DFT results

| Crystal | Symmetry | System | Method | Remark | Result |
|---|---|---|---|---|---|
| bare W(110) | - | reaction AlMe3 → AlMe2* + Me* (AlMe3 = trimethylaluminium) at a full inhibitor layer of aniline (bound by aniline → C6H6N* + ½ H2; 2.0 per nm²), less one molecule per cell,, 1.48 nm² cell, gas at 10 Pa | transition-state theory on rev-vdW-DF2//r²SCAN+rVV10 | not checked against measurements; with estimated vibrations | k$_B$ T² d ln k/dT for the reaction from the adsorbed state at 250 °C 0.20 eV; log10[k(250 °C)/s⁻¹] for the adsorbed precursor state reacting 11.2; log10 of the back-reaction rate constant in s⁻¹ at 250 °C 6.4; decadic logarithm of the reaction probability per incident molecule at 250 °C 0.0 |
| gas-phase reaction HfCp2Cl2 + SiH3OSiOSiH3 → Hf(SiCl(OSiH3)2)Cp2Cl | - | second reactant: a molecular model of a twofold Si, which is a silylene; surface modeled: silica | PW6B95-D3(BJ)//ωB97X-D3(BJ) | not checked against measurements | 298 K activation enthalpy for the singlet channel measured from the separated-reactant asymptote -30.5 kJ mol⁻¹ |
| F-terminated α-Al$_2$O$_3$(0001) (15.3 F/nm²) | - | reaction Al* + 3 F* + 2 HNMe2(g) → Al vacancy + AlF(NMe2)2(g) + 2 HF(g) at a top Al atom (originally bonded to 3 O and 3 F), 1.37 nm² surface cell | ωB97M-V//r²SCAN+rVV10 | r2SCAN+rVV10 missed its lab check on which materials etch | total reaction energy per atom removed 6.62 eV |
| the gas-phase reaction SeMeCl → SeCl + Me | - | - | ωB97M-V//PBE0-D3(BJ) | - | bond dissociation enthalpy, ΔH_298 256.5 kJ mol⁻¹; ΔG$_{rxn}$ at 298 K and 1 bar 216 kJ mol⁻¹; ΔG$_{rxn}$ at 500 K and 1 bar 187 kJ mol⁻¹; ΔG$_{rxn}$ at 700 K and 1 bar 159 kJ mol⁻¹ |
| the gas-phase reaction AlH2(CH3O) → AlH3 + HCHO | - | - | transition-state theory on ωB97M-V//PBE0-D3(BJ) with Lindemann falloff | this method missed its lab check on main-group rates; the saddle lies below the separated products | log10(k$_{uni}$/s⁻¹) at 300 °C, 100 Pa N$_2$ buffer gas -4.6 |
| ZrRhP | Pnma, orthorhombic | r²SCAN meta-GGA geometry, axes labelled c, a, b from longest to shortest | r²SCAN + SOC + Boltzmann transport with a constant relaxation time | the same calculation in r2SCAN missed its lab check on Hall coefficients for a constant mean free path; its Fermi surface is small, so slight doping could change this greatly; the mean Hall coefficient's sign depends on the scattering that is assumed | ordinary R$_H$ at 295 K (H ∥ a, low-field limit, negative if electron-like) -133 ×10⁻¹⁰ m³/C; low-field Hall coefficient R$_0$ for H ∥ b at T = 295 K -83.9 ×10⁻¹⁰ m³/C; low-field ordinary R$_H$ (295 K, H ∥ c) -44.0 ×10⁻¹⁰ m³/C; ordinary R$_H$ at 295 K (low-field limit, directional average, negative if electron-like) -87.0 ×10⁻¹⁰ m³/C |
| polar orthorhombic (Pca21) HfO2 with Bi on 12.5% of the cation sites and compensating vacancies on 3.12% of the O sites | - | stress-free, one quasi-random Hf28Bi4O62 cell, uniform polarization reversal with oxygen crossing the cation planes, through Pbcm | r²SCAN+rVV10 | this method missed its lab check; real films switch at far lower fields | E$_c$,int from the path's maximum slope, forward direction 17.7 MV/cm; ideal coercive field from the steepest point of the switching energy profile, backward 15.5 MV/cm |
| the first intermediate in the aqueous cleavage of the Si-O bond of Si(OH)F2-OSi(OH)3 (a cluster model of SiO2) by water | - | 3 further explicit waters, in pure water, associative path; at this point: adduct | B3LYP-D4/C-PCM | - | Si–O distance to the leaving group 1.632 angstrom |
| fcc Cu Σ27 (1 -4 1)/(-11 -4 5) asymmetric grain boundary (θ = 35.4°) with interstitial C | - | stability rank 35 (of 65 sites, from the most stable down) by ML interatomic potential, 1.23 solute atoms per nm² of area | r2SCAN | - | smallest distance between an carbon atom and any copper atom 1.91 angstrom; QTAIM (Bader) atomic charge of the C solute -0.99 e; Voronoi volume of the C solute 7.7 Å^3 |
| gas-phase ion-pair formation e⁻ + nPrNH2 → C2H5⁻ + CH2NH2⁺ + e⁻ | - | parent molecule: propylamine | PBE0-D3(BJ)//ωB97X-D3(BJ) | not checked against measurements | 0 K thermochemical threshold energy 10.05 eV |
| ferroelectric Pca2_1 Hf$_{0.5}$Zr$_{0.5}$O$_2$(001) film sandwiched between Mo(110) electrodes under short-circuit conditions | - | 8 cation planes thick, ordered alloy, bcc Mo strained to fit the film, abrupt single-domain model, polarization counted from cubic fluorite, with Y in place of all the outermost cations and 1/2 O removed for each outermost cation at its top interface, polarized toward the top interface, at the interface that the polarization points toward | r²SCAN+rVV10 | not checked against measurements; the film reconstructed here | vertical distance between the outermost film cations and the electrode's surface plane 2.76 angstrom; vertical buckling in the electrode's terminating layer at the interface 0.21 angstrom; net Bader charge on the half of the electrode adjacent to the interface -1.21 e/nm²; average Bader charge of the film's outermost O atoms -1.30 e; maximum O–cation rumpling at the film's termination (positive for O outward) 1.39 angstrom |
| isolated neutral Ta–Pt atom pair | - | lowest electronic state found, head-on collision, vs. center-of-mass energy | scalar-relativistic r²SCAN | not checked against measurements | minimum internuclear distance at a collision energy of 300 eV 0.992 angstrom; minimum internuclear distance at a collision energy of 1000 eV 0.766 angstrom; minimum internuclear distance at a collision energy of 3000 eV 0.582 angstrom |
| SnClI$_2$⁺ formation from gas-phase SnClI$_3$ (e⁻ + SnClI$_3$ → SnClI$_2$⁺ + I + 2e⁻) | - | - | CCSD(T)//ωB97X-D3(BJ) | not checked against measurements | 0 K thermochemical threshold energy 10.21 eV |
| Ru(EtCp)(dmpd) adsorbed on Ru(0001) precovered with 7.5 O per nm² | - | 1.59 nm² cell, dmpd: 2,4-dimethylpentadienyl | optB88-vdW//rev-vdW-DF2 | the same calculation in rev-vdW-DF2 missed its lab check on clean surfaces | adsorption energy E$_{ads}$ (negative = bound) -1.71 eV; adsorption energy penalty vs. the clean surface (positive = weaker binding) -0.21 eV |
| SiC | P6$_3$mc, hexagonal | Ge substituting for C at the (0001) triple Shockley-type stacking fault, (5,3) in Zhdanov notation,, 4H, Zhdanov notation read toward the Si face, charge state 0, relative to the same defect on the bulk cubic site | r²SCAN (VASP) | not checked against measurements | relative energy of the site with local cubic stacking 0.9 Å from the fault midplane on the cation-face side 0.007 eV; site energy at 1.6 Å from the fault center toward the anion face (cubic stacking) 0.030 eV; site energy ΔE in a hexagonal (h) stacking environment, 3.5 Å from the centre of the planar defect towards the cation-terminated face 0.001 eV; site energy at 4.1 Å from the fault center toward the anion face (cubic stacking) 0.027 eV; site energy E$_{site}$ in hexagonal (ABA) stacking at a distance of 14.2 Å from the central plane of the fault in the anion-face direction 0.011 eV |
| bare a-InGaZnO$_4$ | - | etch step HBr(g) → Br (on 2 Zn) + H (on 1 O) (HBr splitting its H-Br bond, starting over Ga and O), 1.16 nm² surface cell | rev-vdW-DF2//r²SCAN+rVV10 | not checked against measurements; one patch of a glass that a learned potential made | ΔE$_{rxn}$ (separated reactants → product) -2.47 eV |